compound & system & method & remark & result \\
\hline
W-for-Si substitution at the CSL interface of tetragonal WSi$_2$(110) and TiN(111) (N-terminated) & antisite coverage of 1 per 0.71 nm², lattice matching 4:9 (surface cells), θ = 0.2°, ε(TiN) = 1.2%, 0.4% & r²SCAN & not checked against measurements; an idealized interface, with no sites tried inside the TiN & segregation energy at the most stable site, relative to a substitutional site in bulk WSi$_2$ (negative = favorable segregation) -3.27 eV \\
WSi$_2$ (C11b) (211) twin boundary with As on Si sites & on a Si site at a distance of 2.5 Å from the grain boundary plane, 1 solute atom per 0.85 nm² of boundary & r²SCAN & not checked against measurements & segregation energy E$_{seg}$ (zero: solute substituting in bulk WSi$_2$, negative: bound) -0.29 eV \\
S substituting for W at the tetragonal WSi$_2$(110)/Ta-terminated WC-type TaN(0001) coincidence interface & solute coverage 1 atom per 0.71 nm², 4:9 coincidence cell, 0.2° rotation, TaN strained 3.1% and 2.3% & r²SCAN & not checked against measurements; an idealized interface, with no sites tried inside the TaN; the solute relaxes over 1 Å off that site & segregation energy at the most stable site, relative to a substitutional site in bulk WSi$_2$ (negative = favorable segregation) -3.45 eV \\
As substituting for Si at the coincidence interface of tetragonal WSi2(110) with Si-terminated 3C-SiC(111) & substituting on the most compressed Si site, one solute atom per 0.71 nm², matched at 4:9 surface cells, rotated by 0.2°, SiC strained by -1.7% and -2.5% & r²SCAN & not checked against measurements; an idealized interface, with no sites tried inside the SiC & segregation energy E$_{seg}$ (zero: solute substituting in bulk WSi$_2$, negative: bound) -0.64 eV \\